Computed values

crystal  symmetry  case  theory  result
LiCoMnO4  Imma  -  PBE+U  max. atomic spin moment ms 3.160 μB
WCo2Al  Fm-3m, cubic  FM spin arrangement  DFT-LDA  max. atomic spin moment ms 0.648 μB
AgCuCrF6  P42nm  -  r2SCAN meta-GGA  max. atomic spin moment ms 2.880 μB
MgMn2Se3  Cmcm, orthorhombic  biaxially strained by -1.5% in the (001) plane  DFT (PBEsol)  max. atomic spin moment ms 4.489 μB
TiCrO2Br2  Pmm2, orthorhombic  with the lattice vectors of TiCrO2Cl2  HSEsol  max. atomic spin moment ms 2.543 μB
KLi3Fe4F12  Pm  -  PBE+U  max. atomic spin moment ms 3.790 μB
cubic dirubidium hexafluoromanganate  -  biaxially strained by -1.6% in the (111) plane  AM05  max. atomic spin moment ms 2.625 μB; strain energy per atom 1.074 meV per atom; mean biaxial stress (tension positive) -0.631 GPa
Mg4Ni6O13  Fmm2, orthorhombic  -  PBE+U  max. atomic spin moment ms 2.070 μB